Computed values

Sr3Al2Ge4 in C2/m, No. 12, neutral V_{Al}, under aluminum-rich conditions by DFT-r2SCAN => unrelaxed E_form 2.10 eV, ΔM_tot 0.0 μB
B1 BaO, Sr_{Ba}, at the allowed chemical potentials that minimize its formation energy by r2SCAN with HSE06 band edges => ΔEf(q = 0) with the Fermi energy at the VBM 0.02 eV
La3AgSiS7 in P63, No. 173, Zr_{La} by r2SCAN with HSE06 band edges (remark: further charges may be stable) => PL FWHM (300 K, hole capture, initial charge 0) 0.35 eV
Er2Fe2Si2C (001) surface in C2/m, No. 12, Si termination above Fe by DFT-r2SCAN => surface energy per unit area 1.99 J m-2